Computed values

Crystal, Space group, Case, Theory, Remark, Result, experimental value
monoclinic Ga₂O₃, -, "Os substituting for Ga, gallium site having 6 oxygen neighbours, mean distance 2.00 Å, excess of spin-up over spin-down worth 3 μB at charge +2 and 2 μB at charge +1", r²SCAN, such values missed their lab check, luminescence band width at 0 K for capture of an electron by the defect with charge +2 0.51 eV, -
surface reaction SiH₄(ads) + F(ads) → SiH₃(ads) + HF(ads) on Rh(111) bearing 11.9 preadsorbed F per nm², -, 1.01 nm² of surface per periodic cell, rev-vdW-DF2, not checked against measurements; it may split as it lands; an adsorbed state may be short-lived, energy of reaction with all species adsorbed separately -1.75 eV, -
(101)-oriented alpha-cristobalite SiO₂ with 4.9 Q3 Si-OH surface sites per nm², -, "band of the antisymmetric deformation of CH3 bonded to C (4 modes per cell) at the reacting site after the step O-SiMe3* + AlMe2(OiPr) → O-AlMe(OiPr)* + SiMe4 (earlier: SiMe3(NMe2) binds at O-H and loses NMe2 as HNMe2), cell covering 1.6 square nanometres", GGA-PBEsol, not checked against measurements; the product may have lower forms, IIR per cell (E ⊥ surface) 4.1 km/mol, -
α-AlF₃(112̄0), -, "ligand transfer F* + AlCl(CH3)2 → Cl* + AlF(CH3)2, which hands Cl to a top Al atom (originally bonded to 5 F), simulation cell with a 1.39 nm² cross-section parallel to the surface", r2SCAN+rVV10, -, new chlorine–aluminum bond length in the product 2.10 Å, -
"polar orthorhombic Hf₀.₅Zr₀.₅O₂ whose cation sites are 3.12% Al and 3.12% Gd, with 1.56% of the O sites vacant to compensate", -, "zero stress, single Hf₁₅Zr₁₅AlGdO₆₃ SQS, homogeneous polarization switching via Pbcm, O ions crossing the cation planes", r2SCAN+rVV10, 4f levels left out, transition-state cell volume normalized per cation site 32.91 Å³; computed energy gap (at the transition state) 4.05 eV, -
SiH₂I–I bond-breaking step SiH₂I₂* → SiH₂I* + I* on Si-terminated TaSi₂(101̄2) with 7.9 CH₃ nm⁻² preadsorbed, -, 1.53 nm² of surface per periodic cell, harmonic transition-state theory on RPBE//rev-vdW-DF2, "the layer has a lower arrangement that the search missed; the surface itself rearranges; a lower path, on which other bonds change too, may exist; the barrier may be too low, as DFT didn't follow the whole path", decadic logarithm of the reactive sticking coefficient at 300 °C in the absence of blocking by the layer -30.6, -
baddeleyite-type HfO₂, -, "Sc substituting for Hf adjacent to interstitial H, charge -1, spin 1/2, about C1 symmetry, nucleus: Hf with 7 O at 2.09 to 2.24 Å and 1 H at 2.35 Å, with the most spin", r2SCAN on HSE06 geometries, this charge is never the stable one, site spin magnetisation (Voronoi-cell integration) 0.176 electrons, -
amorphous SiO₂ film on amorphous InGaZnO₄, -, In atom (bonded to 5 O at 2.02 to 2.15 Å; 4.2 Å from the defect's centre; 4.7 Å into the amorphous InGaZnO4 from the interface) at interstitial O (charge +1; spin moment 1 μB; 2.7 Å into the amorphous InGaZnO4 from the interface) in a stack, HSE, one small model of the interface; includes a wider rearrangement of the stack, net charge on In from ground-state IAO population analysis 1.18 e, -
O₂_i molecule in a-In-Ga-Zn-O at an In:Ga:Zn atomic ratio of 1:1:2, -, average over sites adjacent to voids, DD-PBE0 + transition-state theory with r2SCAN prefactors, a learned potential made the glass; not checked against measurements; it may sooner change its charge at most sites; a lower hop is often missed; one hop doesn't show how mobile it is, "log10 of the lowest-barrier hop rate per second for O₂ migration, charge 0, at 100 °C -12.3; log10 of the lowest-barrier hop rate per second for O₂ migration, charge 0, at 250 °C -5.3; log10 of the lowest-barrier hop rate per second for O₂ migration, charge 0, at 400 °C -1.4", -
In2O3 (Ia-3) with Bi on 6.25% of the In sites (1.9×10²¹ cm⁻³), -, "periodic array of neutral dopants, site beside 6 O, at the undoped r2SCAN lattice, site symmetry -3, no spin-orbit coupling", LAK on r2SCAN geometries, "not checked against measurements; another form is close in energy, and other methods may prefer it", "folding-corrected conduction band slope dE/dk relative to the undoped band's, at the energy one electron per dopant would fill up to 0.86; unfolded CB spectral weight at EF assuming 1 e⁻ per dopant 80 %; bismuth admixture in the conduction band at the level reached if each dopant gave one electron 4.0 %; fraction of the conduction band on the replaced host atom prior to doping, at the filling level for one electron per dopant 3.5 %", -
dissociation step *Co(CO)₃(NO) → *Co(CO)₂(NO) + *CO on the (110) facet of CoSi₂ terminated by both Co and Si, -, -, rev-vdW-DF2, "this method missed its lab check; a bond is so stretched that an adsorbate may be little more than its pieces; a ligand is bound by another atom than usual; the barrier may be far too high, as the path may not begin at the reactant's lowest pose; it probably has a faster way to split; the saddle is mainly another motion than the bond's breaking", transition-state energy relative to the adsorbed reactant 0.56 eV, -
Si-Si oxidation step for Si in NH₃/H₂O₂/H2O solution (cluster model: SiF₃-SiH₃), -, "3 extra explicit H2O, preassociated etchant at 1 mol/L, multistep oxidation", ωB97M-V/SMD//B3LYP-D4, "this method missed its lab check; a deeper minimum may come first, from which it would be higher", largest free energy barrier at 25 °C measured from the reactants or any preceding minimum 37.7 kJ/mol; log10 of the reaction rate per bond in 1/s from the Eyring equation at 25 °C with the preassociated etchant complex at 1 M 6.2, -
cubic ZnS, -, "Cr substituting for Zn, N↑ − N↓ equivalent to 3 μB at q = +1 and 4 μB at q = 0", HSE, -, donor level (1+/0) above Ev 0.86 eV; donor level (1+/0) below Ec 2.51 eV, "ZnS (phase not stated): defect level above the valence band = 1 eV (for Cr, donor (0/+), substitutional on cation site), defect level above the valence band = 1.74 eV (for Cr, donor (0/+), substitutional on cation site)"
orthorhombic ZrSi₂, Cmcm, "self-supporting film (orientation (010), thickness 3.96 nm), atomic layers: 26, termination: Si on Zr (both surfaces), as-cut outer layer spacing: 2.14 Å", RPBE on rescaled r2SCAN geometries, not checked against measurements, "per-atom excess energy E_exc vs. bulk (0 K, extra atoms vs. diamond Si) 0.093 eV atom⁻¹; excess energy per unit nominal surface area at 0 K with diamond-structure silicon as the reference for surplus atoms 1.74 J/m²", -
Al2O3 on GaN(0001), -, O atom (bonded to 3 Al at 1.85 to 1.89 Å; 2.8 Å from the defect's centre; 3.5 Å into the amorphous Al2O3 from the interface at the N face (000-1) of GaN) at interstitial H (charge +1; 5.3 Å into the amorphous Al2O3 from the interface at the N face (000-1) of GaN) in a stack, PBEsol ΔSCF on HSE06 geometries, atoms' shifts narrowly missed their lab check; one small model of the interface; the glass has partly ordered; includes a wider rearrangement of the stack, "ΔBE(O 1s) vs. the interior mean of defect-free amorphous Al₂O₃ 0.64 eV; initial-state O 1s CLS vs. the mean line of the defect-free a-Al₂O₃ interior 0.90 eV; O 1s CLS, screening part (ref. mean line inside defect-free a-Al₂O₃) -0.26 eV", -
B_Si–H complex near the SiO₂/Si(001) interface (model 3), -, "in the silicon, 7.7 Å away from interface 1", HISS, one site in one model; one charge is only metastable; the passivant doesn't stay bonded at the defect; its depth differs with its charge; the same calculation in HSE06 missed its lab check, (-1/-2) charge transition level above the Si VBM 1.87 eV, -
rutile TiO₂, P4₂/mnm, "Os substituting for Ti, N↑ − N↓ equivalent to 1 μB at q = +3 and 2 μB at q = +2", DD-r2SCAN, depends on the cell's size, "configuration coordinate displacement ΔQ for the +3/+2 transition 1.50 amu^½ Å; largest atom displacement on changing charge state, +3/+2 0.07 Å", -
amorphous oxide of Ga and Zn in the atomic ratio 1:2, -, "Zn atom (bonded to 4 O; 3.54 Å from the defect) at interstitial H (charge -1; as a hydroxyl; nearest metals Zn at 2.3 Å, Zn at 2.4 Å, Zn at 2.6 Å, Zn at 2.7 Å and Ga at 3.0 Å)", r²SCAN, "such values missed their lab check; a learned potential made the glass; metals trap two of the electrons, and in HSE06 such forms are almost never as stable as charge +1; includes a lasting rearrangement of the glass", ⁶⁷Zn quadrupolar coupling constant C_Q 23.2 MHz; quadrupolar asymmetry parameter ηQ 0.67, -
cubic RuAl, Pm3̄m, "W diffusion by exchange with a vacancy, from substitutional W on the Ru sublattice plus an Ru vacancy, the most stable pair having W on an Al site", r²SCAN, -, q_Bader(W) at the transition state 0.41 e; μ(W) at the transition state 0 μB; relaxation volume at the saddle point 10.2 Å³; closest W-Ru contact in the saddle-point configuration 2.37 Å; closest W-Al contact in the saddle-point configuration 2.78 Å, -
H-passivated Si(111) with a single H on every outermost Si atom, -, "reaction Si-H* + Zr(NMe2)4 → Si-Zr(NMe2)3* + HNMe2 (ligand exchange on a hydrogen-ended surface), calculated in a cell of 1.15 square nanometers", HSE06-D3(BJ)//r2SCAN+rVV10 with a ωB97M-V cluster correction, not checked against measurements, "reactant adsorption energy (negative if bound) -0.74 eV; net energy change from isolated reactants to isolated products -0.36 eV; energy of reaction with all products still adsorbed, relative to the isolated reactants -0.68 eV; desorption energy of the gas-phase product 0.32 eV", -
surface-hydroxylated m-ZrO₂(1̄11) (4.5 OH_br/nm²), -, "Ti atom (bonded to 4 N, and to O of the surface) of intact adsorbed Ti(NMe2)4, adsorbed at an areal density of 0.75/nm²", r2SCAN on r2SCAN+rVV10 geometries, a bond of the surface opens, "Ti Bader charge (ground state) 2.06 e; Bader atomic charge q(Ti) in the core-hole final state, hole charge counted 1.77 e; screening electrons gained by the adsorbate with the core hole (Bader count, which overstates charge transfer) 0.23", -
a-InGaZnO₄ cooled at a rate of 3 × 10¹² K/s, -, "O atom (neighbours Ga at 1.82 Å (which has 4 O), Ga at 2.07 Å (4 O), In at 2.12 Å (6 O); 3.53 Å from the defect) at an O vacancy holding one H (charge -1; as H on metal; the missing O was bonded to 1 In, 1 Ga and 2 Zn; nearest metals Zn at 1.3 Å, Ga at 1.9 Å, Zn at 1.9 Å, In at 2.6 Å and Ga at 3.2 Å)", LAK on r2SCAN geometries, "such values missed their lab check; a learned potential made the glass; it may ionize in a larger cell; metals trap two of the electrons, and in HSE06 such forms are almost never as stable as charge +1", electric quadrupole coupling constant C_Q of the O-17 nucleus 1.58 MHz; quadrupolar asymmetry parameter ηQ 0.11, -
gaseous Cr(C6H6), -, name: (benzene)chromium, ωB97X-D3(BJ), -, minimum Cr–C distance between central atom and ligand 2.827 Å; longest Cr(center)–C(ligand) distance 2.838 Å, -
decomposition of surface-bound N₂O to surface-bound N₂ and O on Ir(111) with 2.9 coadsorbed PF₃ per nm², -, 1.03 nm² of surface per periodic cell, r2SCAN+rVV10//rev-vdW-DF2, the same calculation in rev-vdW-DF2 missed its lab check on clean surfaces' barriers, "transition-state energy relative to the adsorbed reactant 0.09 eV; transition-state energy relative to the separately adsorbed products 2.41 eV; transition-state energy relative to the gas-phase reactant -0.73 eV; ΔEa,app (covered − clean), with gas-phase reference states -0.03 eV", -
theta-Al₂O₃, -, "Si substituting for Al, charge 0, spin 1/2, on the Al site with 4 O at a mean 1.77 Å, about C1 symmetry, nucleus: Si with 4 O at 1.69 to 1.75 Å, part of the defect and with the most spin", HSE, this charge is never the stable one, site spin magnetisation (Voronoi-cell integration) 0.370 electrons; s contribution to the site's PAW-sphere spin magnetisation 0.066 electrons; PAW-sphere p spin population of the atom 0.088 electrons; integrated d spin density inside the atomic PAW sphere 0.035 electrons, -
reaction SiCl₄* → SiCl₃* + Cl* on Si-terminated IrSi(011) (axes b < a < c) precovered with 19.1 Ir per nm², -, 1.57 nm² of surface per periodic cell, harmonic transition-state theory on RPBE//rev-vdW-DF2, "the surface itself rearranges; may be too fast, as any rise to the separated fragments isn't counted; the reactant is unbound in this method, so this means little", log10 of the forward rate constant in s⁻¹ at 200 °C 6.5; log10 of the forward rate constant in s⁻¹ at 300 °C 7.5; log10 of the forward rate constant in s⁻¹ at 400 °C 8.2, -
gas-phase ligand-exchange reaction Nb(N(CH₃)₂)5 + BH₃ → NbH(N(CH₃)₂)4 + BH₂N(CH₃)₂, -, -, transition-state theory with Eckart tunneling on ωB97M-V//ωB97X-D3(BJ), "not checked against measurements; in ωB97M-V at 300 °C it's limited by collisions, so only an upper bound; overstated, as the saddle lies below the reactants", base-10 logarithm of the limiting high-pressure rate constant k∞ in cm³ molecule⁻¹ s⁻¹ at 100 °C -9.2; base-10 logarithm of the limiting high-pressure rate constant k∞ in cm³ molecule⁻¹ s⁻¹ at 200 °C -9.2; base-10 logarithm of the limiting high-pressure rate constant k∞ in cm³ molecule⁻¹ s⁻¹ at 300 °C -9.1; base-10 logarithm of the limiting high-pressure rate constant k∞ in cm³ molecule⁻¹ s⁻¹ at 400 °C -9.1, -
gaseous PtF(acac), -, name: (acetylacetonato)fluoroplatinum, B2GP-PLYP-D3(BJ)//ωB97X-D3(BJ), not checked against measurements, vertical IE 8.65 eV; AIE 8.41 eV; vertical electron affinity 1.50 eV; AEA 1.91 eV; anion vertical electron detachment energy (VEDE) 2.61 eV, -
F adatom defect in free-standing monolayer WTe₂ (2H phase), -, -, dielectric-dependent range-separated hybrid r2SCAN, one charge is never the lowest in HSE06 (negative U); such values missed their lab check, donor level (1+/0) above Ev 0.59 eV; donor level (1+/0) below Ec 1.31 eV; CTL (+1/0) w.r.t. vacuum -4.61 eV; acceptor level (0/1-) above Ev 0.70 eV; acceptor level (0/1-) below Ec 1.21 eV; CTL (0/-1) w.r.t. vacuum -4.51 eV, -
gaseous Al(MeCp)Me2, -, name: dimethyl(methylcyclopentadienyl)aluminium, G0W0@ωB97X-D3(BJ)//ωB97X-D3(BJ), not checked against measurements, "negative of the energy of occupied level 2 relative to vacuum, counted from the highest, degenerate levels grouped 9.3 eV; negative of the energy of occupied level 3 relative to vacuum, counted from the highest, degenerate levels grouped 10.0 eV; negative of the energy of occupied level 4 relative to vacuum, counted from the highest, degenerate levels grouped 11.1 eV; negative of the energy of occupied level 5 relative to vacuum, counted from the highest, degenerate levels grouped 12.7 eV; negative of the energy of occupied level 6 relative to vacuum, counted from the highest, degenerate levels grouped 13.0 eV; negative of the energy of occupied level 7 relative to vacuum, counted from the highest, degenerate levels grouped 13.1 eV", -
Pt on Si's site near the interface of pseudomorphic Si0.75Ge0.25 on Si(001), -, "2.1 Å deep in Si₀.₇₅Ge₀.₂₅, measured from interface 1, 4-fold coordinated by Si", HSE, one site in one model, "M_tot (spin) for charge state 0 0.00 μB; distance from the Pt atom to its nearest bonded neighbor, Si, in the 0 charge state 2.336 Å; atomic charge of Pt in the intrinsic atomic orbital basis, charge state 0 0.26 e", -
gas-phase Ti(CH₃)Cl₃···AlH(CH₃)₂ adduct formed prior to ligand exchange to TiH(CH₃)Cl₂ and Al(CH₃)₂Cl, -, singlet state, ωB97X-D3(BJ), -, H-Al Mayer bond order (extra bond between the reactants) 0.14; Hirshfeld partial charge summed over the first reactant's atoms 0.00 e, -